DFT results

Q: What does SevenNet-l3i5+D3(BJ) (machine-learned potential) give for rhombohedral Bi2Te3 (R-3m)?
A: The lowest zone-center optical phonon frequency (negative if imaginary) is 38.31 1/cm.